First-principles data

Q: What does HSE06 give for Pt<sub>i</sub> in 4H-silicon carbide (4H polytype, charge -1, spin 1/2, about C1 symmetry, nucleus: C with 4 Si at 1.85 to 1.89 Å, 1.85 Å from the atom with the most spin)?
A: The isotropic HFCC for ¹³C is 27.0 MHz, the dipolar ¹³C hyperfine coupling constant T (A∥ = a<sub>iso</sub> + 2T) is 4.14 MHz, the net spin within the atom's Voronoi cell is 0.047 electrons, the s contribution to the site's PAW-sphere spin magnetisation is 0.004 electrons and the p-orbital spin population in the atom's PAW sphere is 0.017 electrons.